Simulation summary

Formula & Case & Theory & Remark & Energy separation from the monolayer MoS2 VBM up to the (+1/-1) transition level [eV] \\
\hline
interstitial H near the interface of amorphous SiO2 on monolayer MoS2 & 0.4 Å into the monolayer MoS2 from interface 2, bonded to 1 O at charge +1, bonded to 1 S at charge -1 & r²SCAN+rVV10 & one site in one model; includes a wider rearrangement of the stack; the same calculation in HSE06 missed its lab check & 1.62 \\